## hexagonal CaCo3Ge2 (P6/mmm, No. 191)
r2SCAN meta-GGA results
width of the photon-energy range with hyperbolic dispersion: 0.00 eV
mean ε2 over 800–2500 nm (interband only, no Drude term): 35

## rhombohedral ordered ScTe0.5Se0.5 (R-3m, No. 166)
r2SCAN meta-GGA results
width of the photon-energy range with hyperbolic dispersion: 0.67 eV
mean ε2 over 800–2500 nm (interband only, no Drude term): 17

## orthorhombic AgNi5Sc6 (Cmmm, No. 65)
r2SCAN meta-GGA results
width of the photon-energy range with hyperbolic dispersion: 0.00 eV
mean ε2 over 800–2500 nm (interband only, no Drude term): 11

## Y2NiPt (Amm2)
r2SCAN meta-GGA results
width of the photon-energy range with hyperbolic dispersion: 0.00 eV
mean ε2 over 800–2500 nm (interband only, no Drude term): 29

## monoclinic Au6In2Sn (C2/m, No. 12)
r2SCAN meta-GGA results
width of the photon-energy range with hyperbolic dispersion: 0.00 eV
mean ε2 over 800–2500 nm (interband only, no Drude term): 37

## hexagonal Cu2In3PtSc3 (P-62m, No. 189)
r2SCAN meta-GGA results
width of the photon-energy range with hyperbolic dispersion: 0.00 eV
mean ε2 over 800–2500 nm (interband only, no Drude term): 32

## Sr2PdZnGa2 (Ibam)
r2SCAN meta-GGA results
width of the photon-energy range with hyperbolic dispersion: 0.00 eV
mean ε2 over 800–2500 nm (interband only, no Drude term): 28

## hexagonal Au6La2Si3 (P-62m, No. 189)
r2SCAN meta-GGA results
width of the photon-energy range with hyperbolic dispersion: 0.00 eV
mean ε2 over 800–2500 nm (interband only, no Drude term): 40

## tetragonal MoRhV2 (P4/mmm, No. 123)
r2SCAN meta-GGA results
width of the photon-energy range with hyperbolic dispersion: 0.00 eV
mean ε2 over 800–2500 nm (interband only, no Drude term): 60

## monoclinic Au2La8Ru (C2/m, No. 12)
r2SCAN meta-GGA results
width of the photon-energy range with hyperbolic dispersion: 0.00 eV
mean ε2 over 800–2500 nm (interband only, no Drude term): 51

## Sc2RuGa2 (C2/m)
r2SCAN meta-GGA results
width of the photon-energy range with hyperbolic dispersion: 0.00 eV
mean ε2 over 800–2500 nm (interband only, no Drude term): 36

## tetragonal Bi3Pd4 (I4/mmm, No. 139)
r2SCAN meta-GGA results
width of the photon-energy range with hyperbolic dispersion: 0.00 eV
mean ε2 over 800–2500 nm (interband only, no Drude term): 51

## Ca3Cu8Ga3 (C2/m)
r2SCAN meta-GGA results
width of the photon-energy range with hyperbolic dispersion: 0.00 eV
mean ε2 over 800–2500 nm (interband only, no Drude term): 48